Simulation summary

* V2N (P-31m, no. 162), zirconium diffusion via vacancies, substitutional on the V site, paired with a V vacancy, chemical potentials limited by the elemental phases or spontaneous vacancy formation, competing compounds neglected: r²SCAN (remark: this method missed its lab check; diffusion in real samples may be far faster) activation energy of diffusion with equilibrium vacancies (V-rich) 5.08 eV, activation energy of diffusion with equilibrium vacancies (N-rich) 3.44 eV
* IrSi (Pnma), Ni migration by the vacancy mechanism, on Si's site, paired with a vacancy of Si, axes b < a < c, rich limits set by the pure elements or spontaneous vacancies, ignoring other compounds: PBEsol on r2SCAN geometries (remark: the same calculation in r2SCAN missed its lab check; an upper bound; diffusion in real samples may be far faster) activation energy of diffusion with equilibrium vacancies (Ir-rich) 2.54 eV, activation energy of diffusion with equilibrium vacancies (Si-rich) 3.99 eV
* ScAl (Pm-3m, no. 221), bismuth diffusion via vacancies, Al sublattice, paired with V_Al, rich limits at the elemental references or the onset of spontaneous vacancy formation, other compounds not considered: optB86b-vdW on r2SCAN geometries (remark: the same calculation in r2SCAN missed its lab check; the whole cell distorts, so it may depend on the cell's size; an upper bound; diffusion in real samples may be far faster) activation energy of diffusion with equilibrium vacancies (Sc-rich) 2.57 eV, activation energy of diffusion with equilibrium vacancies (Al-rich) 3.52 eV
* Al (Fm-3m, no. 225), lanthanum diffusion via vacancies, Al-site substitutional–vacancy pair, vacancy also on the Al site: optB86b-vdW on r2SCAN geometries (remark: the same calculation in r2SCAN missed its lab check on differences between solutes) activation energy of diffusion with equilibrium vacancies 0.50 eV, activation energy of diffusion at a fixed vacancy concentration -0.02 eV
* NiAl (Pm-3m), Nb migration by the vacancy mechanism, on Al's site, paired with a vacancy of Al, rich limits set by the pure elements or spontaneous vacancies, ignoring other compounds: RPBE on r2SCAN geometries (remark: the same calculation in r2SCAN missed its lab check; an upper bound; diffusion in real samples may be far faster) activation energy of diffusion with equilibrium vacancies (Ni-rich) 2.30 eV, activation energy of diffusion with equilibrium vacancies (Al-rich) 3.34 eV
* Pd2Si (P-62m, no. 189), zinc diffusion via vacancies, Pd sublattice, paired with V_Pd, rich limits at the elemental references or the onset of spontaneous vacancy formation, other compounds not considered: PBEsol on r2SCAN geometries (remark: the same calculation in r2SCAN missed its lab check; diffusion in real samples may be far faster) activation energy of diffusion with equilibrium vacancies (Pd-rich) 2.88 eV, activation energy of diffusion with equilibrium vacancies (Si-rich) 1.74 eV
* TaN (P-6m2, no. 187), scandium diffusion via vacancies, Ta sublattice, paired with V_Ta, rich limits at the elemental references or the onset of spontaneous vacancy formation, other compounds not considered: PBEsol on r2SCAN geometries (remark: the same calculation in r2SCAN missed its lab check; diffusion in real samples may be far faster) activation energy of diffusion with equilibrium vacancies (Ta-rich) 7.00 eV, activation energy of diffusion with equilibrium vacancies (N-rich) 4.33 eV
* Mo3Al (Pm-3n), Mg migration by the vacancy mechanism, on Mo's site, paired with a vacancy of Mo, rich limits set by the pure elements or spontaneous vacancies, ignoring other compounds: r²SCAN (remark: this method missed its lab check; an upper bound; diffusion in real samples may be far faster) activation energy of diffusion with equilibrium vacancies (Mo-rich) 6.15 eV, activation energy of diffusion with equilibrium vacancies (Al-rich) 5.81 eV
* Ru2Al3 (I4/mmm, no. 139), indium diffusion via vacancies, Al sublattice, paired with V_Al, rich limits at the elemental references or the onset of spontaneous vacancy formation, other compounds not considered: RPBE on r2SCAN geometries (remark: the same calculation in r2SCAN missed its lab check; an upper bound; diffusion in real samples may be far faster) activation energy of diffusion with equilibrium vacancies (Ru-rich) 2.81 eV, activation energy of diffusion with equilibrium vacancies (Al-rich) 3.93 eV
* NbSi2 (P6222), Os migration by the vacancy mechanism, on Nb's site, paired with a vacancy of Nb, rich limits set by the pure elements or spontaneous vacancies, ignoring other compounds: optB86b-vdW on r2SCAN geometries (remark: the same calculation in r2SCAN missed its lab check; an upper bound; diffusion in real samples may be far faster) activation energy of diffusion with equilibrium vacancies (Nb-rich) 8.29 eV, activation energy of diffusion with equilibrium vacancies (Si-rich) 6.69 eV
* NiSi2 (Fm-3m), Pd migration by the vacancy mechanism, on Si's site, paired with a vacancy of Si, rich limits set by the pure elements or spontaneous vacancies, ignoring other compounds: PBEsol on r2SCAN geometries (remark: the same calculation in r2SCAN missed its lab check; a lower, disordered structure isn't counted; may not be converged with the cell's size; diffusion in real samples may be far faster) activation energy of diffusion with equilibrium vacancies (Ni-rich) 2.03 eV, activation energy of diffusion with equilibrium vacancies (Si-rich) 2.70 eV
* TiSi (Pnma, no. 62), zirconium diffusion via vacancies, on the Ti site, paired with a V_Ti, axes b < c < a, rich limits from the pure elements or spontaneous vacancy formation, competing phases ignored: RPBE on r2SCAN geometries (remark: the same calculation in r2SCAN missed its lab check; diffusion in real samples may be far faster) activation energy of diffusion with equilibrium vacancies (Ti-rich) 6.29 eV, activation energy of diffusion with equilibrium vacancies (Si-rich) 4.81 eV
* OsAl (Pm-3m, no. 221), ruthenium diffusion via vacancies, Os sublattice, paired with V_Os, rich limits at the elemental references or the onset of spontaneous vacancy formation, other compounds not considered: PBEsol on r2SCAN geometries (remark: the same calculation in r2SCAN missed its lab check; an upper bound; diffusion in real samples may be far faster) activation energy of diffusion with equilibrium vacancies (Os-rich) 4.34 eV, activation energy of diffusion with equilibrium vacancies (Al-rich) 3.63 eV
* ZrSi2 (Cmcm, no. 63), tantalum diffusion via vacancies, substitutional on the Zr site, bound to V_Zr, lattice parameters c < a < b, chemical-potential bounds set by elemental phases or spontaneous vacancies, no competing compounds: PBEsol on r2SCAN geometries (remark: the same calculation in r2SCAN missed its lab check; diffusion in real samples may be far faster) activation energy of diffusion with equilibrium vacancies (Zr-rich) 8.84 eV, activation energy of diffusion with equilibrium vacancies (Si-rich) 6.56 eV
* PtAl2 (Fm-3m, no. 225), lanthanum diffusion via vacancies, Al sublattice, paired with V_Al, rich limits at the elemental references or the onset of spontaneous vacancy formation, other compounds not considered: r²SCAN (remark: this method missed its lab check; may not be converged with the cell's size; diffusion in real samples may be far faster) activation energy of diffusion with equilibrium vacancies (Pt-rich) 0.91 eV, activation energy of diffusion with equilibrium vacancies (Al-rich) 2.36 eV
* RuAl (Pm-3m), V migration by the vacancy mechanism, on Al's site, paired with a vacancy of Al, rich limits set by the pure elements or spontaneous vacancies, ignoring other compounds: PBEsol on r2SCAN geometries (remark: the same calculation in r2SCAN missed its lab check; a lower, disordered structure isn't counted; a lower path may be missing; the vacancy wasn't relaxed in its final electronic state; diffusion in real samples may be far faster) activation energy of diffusion with equilibrium vacancies (Ru-rich) 6.15 eV, activation energy of diffusion with equilibrium vacancies (Al-rich) 7.40 eV
* IrO2 (P42/mnm, no. 136), magnesium diffusion via vacancies, Ir sublattice, paired with V_Ir, rich limits at the elemental references or the onset of spontaneous vacancy formation, other compounds not considered: RPBE on r2SCAN geometries (remark: the same calculation in r2SCAN missed its lab check; a structure wasn't relaxed in its final electronic state; diffusion in real samples may be far faster) activation energy of diffusion with equilibrium vacancies (Ir-rich) 6.59 eV, activation energy of diffusion with equilibrium vacancies (O-rich) 4.77 eV
* Ni2Si (Pnma, no. 62), hafnium diffusion via vacancies, Ni-substitutional, in a pair with V_Ni, axes chosen so that c > a > b, rich limits at Δμi = 0 or zero vacancy formation energy, whichever is reached first, without other compounds: PBEsol on r2SCAN geometries (remark: the same calculation in r2SCAN missed its lab check; diffusion in real samples may be far faster) activation energy of diffusion with equilibrium vacancies (Ni-rich) 2.73 eV, activation energy of diffusion with equilibrium vacancies (Si-rich) 1.80 eV
* TiAlN2 (I41/amd, no. 141), indium diffusion via vacancies, alloy with ordered site occupancy, diffusing atom at a N lattice site, forming a pair with a missing N atom: RPBE on r2SCAN geometries (remark: the same calculation in r2SCAN missed its lab check; an upper bound; diffusion in real samples may be far faster) activation energy of diffusion with equilibrium vacancies (against N2) 4.72 eV
* Ni3Si (Pm-3m, no. 221), yttrium diffusion via vacancies, Ni sublattice, paired with V_Ni, rich limits at the elemental references or the onset of spontaneous vacancy formation, other compounds not considered: r²SCAN (remark: this method missed its lab check; diffusion in real samples may be far faster) activation energy of diffusion with equilibrium vacancies (Ni-rich) 2.18 eV, activation energy of diffusion with equilibrium vacancies (Si-rich) 1.60 eV
* CoSi2 (Fm-3m), Hf migration by the vacancy mechanism, starting from Hf on Co's site and a vacancy of Co, whose lowest pair has Hf moved to Si's site, rich limits set by the pure elements or spontaneous vacancies, ignoring other compounds: optB86b-vdW on r2SCAN geometries (remark: the same calculation in r2SCAN missed its lab check; a structure wasn't relaxed in its final electronic state; an upper bound; diffusion in real samples may be far faster) activation energy of diffusion with equilibrium vacancies (Co-rich) 3.69 eV, activation energy of diffusion with equilibrium vacancies (Si-rich) 2.35 eV
* Ru (P63/mmc, no. 194), beryllium diffusion via vacancies, Ru-site substitutional–vacancy pair, vacancy also on the Ru site: RPBE on r2SCAN geometries (remark: the same calculation in r2SCAN missed its lab check on differences between solutes) activation energy of diffusion with equilibrium vacancies 3.97 eV, activation energy of diffusion at a fixed vacancy concentration 1.32 eV
* Ta (Im-3m), Be migration by the vacancy mechanism, on Ta's site, paired with a vacancy of Ta: PBEsol on r2SCAN geometries (remark: the same calculation in r2SCAN missed its lab check on differences between solutes) activation energy of diffusion with equilibrium vacancies 3.71 eV, activation energy of diffusion at a fixed vacancy concentration 0.44 eV
* CuAl2 (I4/mcm, no. 140), iridium diffusion via vacancies, Ir_Al + V_Al start, lowest-energy pair with Ir on the Cu site, rich limits from the elemental phases or spontaneous vacancy formation, competing phases ignored: optB86b-vdW on r2SCAN geometries (remark: the same calculation in r2SCAN missed its lab check; a lower, disordered structure isn't counted; diffusion in real samples may be far faster) activation energy of diffusion with equilibrium vacancies (Cu-rich) 1.84 eV, activation energy of diffusion with equilibrium vacancies (Al-rich) 2.08 eV